cubic Ag [Fm-3m], substitutional Zr (Ag site) at the 1/2⟨110⟩ dislocation of edge character, b = 1/2⟨110⟩, line direction ⟨112⟩, slip plane (111), defect spacing of 9.9 Å along the line | PBEsol | nearest-neighbor distance of Zr at the dislocation core: 2.83 Å | Löwdin charge on Zr at the dislocation core: -0.17 e | separation between the most favourable binding site and the centre of the dislocation core: 6.3 Å | excess Voronoi volume of its most stable site in the clean dislocation core: 5.7 %